First-principles data

Calculations on LaAgTiO4 [P4/nmm] with r2SCAN meta-GGA yield a band gap pressure coefficient of 31.9 meV/GPa, a calculated bandgap volume deformation potential αV of -4.04 eV, a calculated aV (lowest direct gap) of -12.9 eV and a bulk modulus under hydrostatic loading of 127 GPa. Calculations on CuIn2PS2 [I-4m2] with r2SCAN meta-GGA yield a band gap pressure coefficient of 44.6 meV/GPa, a calculated bandgap volume deformation potential αV of -3.17 eV, a calculated aV (lowest direct gap) of -3.17 eV and a bulk modulus under hydrostatic loading of 71.1 GPa.